When Y4Ba3O9 (R32) is calculated with DFT (r2SCAN), the crystal elongation from the Wulff construction is 1.05, the flatness of the equilibrium crystal shape is 1, the area fraction of the dominant facet family in the Wulff shape is 49 %, the surface energy weighted by Wulff facet area fractions is 0.95 J/m^2, the formation energy ΔE_f for a 5 nm crystallite is -3.326 eV per atom and the equilibrium morphology sphericity is 0.92. When Hf6Zn6N (Fd-3m) is calculated with DFT (r2SCAN), the density ρ is 11.64 g/cm3, the energy relative to competing phases is -6 meV atom⁻¹, the cohesive energy (E_coh) is 4.54 eV per atom and the DOS at the Fermi level is 0.80 per eV per atom. When a WScC2(001) slab (Pnma) is calculated with DFT (r2SCAN), the WF is 5.10 eV. We ran r²SCAN+rVV10 on Cu3AsTe4 (I-42m) and found that its atomic volume is 26.1 Å³/atom. We ran DFT (r2SCAN) on Mg2Sn3O8 (P-1) and found that its formation energy is -2.14 eV per atom. When CdCl2-type NiO2 is calculated with r²SCAN+U, the atomic volume is 10.3 Å³/atom. When the (110) surface of H-LaBO3 (P21/m) is calculated with DFT (r2SCAN), the surface energy is 0.64 J/m^2. We ran r²SCANh on antiperovskite Mg3AsN (Pm-3m) and found that its calculated band gap is 2.54 eV. In experiments on La5Ge3 (P63/mcm), the band gap is 0 eV (metallic, no gap). We ran DFT (LDA) on La5Ge3 (P63/mcm) (compare: mixture) and found that its calculated LDA band gap is 0.00 eV. Measurements on BiPO4 (monoclinic, P21/c) find a formation enthalpy of -1173 kJ/mol. We ran DFT (r2SCAN) on BiPO4 (I41/amd) and found that its formation energy is -2.06 eV per atom. When a Zn2Ag2Lu3(001) slab (I4/mmm) is calculated with DFT (r2SCAN), the surface energy is 1.30 J/m^2. When a HgMg2As2(112) slab (Ibca) is calculated with DFT (r2SCAN) (remark: perhaps lowered by a distortion), the surface energy is 0.58 J/m^2. We ran r²SCAN+rVV10 on GaCsAs4 (Pnma) and found that its bulk modulus B is 37 GPa. We ran hybrid DFT (HSE06) on Mg6K5CsF18 (P4/mmm) and found that its calculated band gap is 9.27 eV. When Ni3As4O8 (P-421c) is calculated with r²SCAN+U, the bulk modulus B is 100 GPa. When Al5GaZn3Se10S2 (C2) is calculated with r²SCAN+rVV10, the formation energy is -0.95 eV per atom. When La4K4Cs8H3F21 (P-1) is calculated with DFT (r2SCAN), the atomic volume is 22.9 Å³/atom. We ran r²SCAN+rVV10 on Si3S5 (P-1) and found that its hole self-trapping energy is 0.46 eV and its STH level depth is 1.19 eV. We ran r²SCAN+rVV10 on Bi4Rh (Fddd) and found that its net magnetization is 0.00 μB/atom. When Al8CO4N4 (P1) is calculated with DFT (r2SCAN), the formation energy is -2.08 eV per atom. We ran r²SCAN+U on interstitial H in LiMnP3O9 (P212121) and found that its E_b of one added H atom is -2.57 eV, its relaxation volume of one H interstitial is 3.3 Å³ and its change in total magnetization of the cell upon insertion of one H atom is 1 Bohr magnetons. When ZnMg2Rb3As3 (Cmcm) is calculated with HSE06+D3, the formation energy is -0.59 eV per atom. When AlCo14 (P42/mnm) is calculated with DFT (r2SCAN), the formation energy is 0.02 eV per atom. When W2TaAl2LiN6 (Cmcm) is calculated with DFT (r2SCAN), the density ρ is 10.49 g/cm3, the energy relative to competing phases is 27 meV atom⁻¹ and the cohesive energy (E_coh) is 6.28 eV per atom.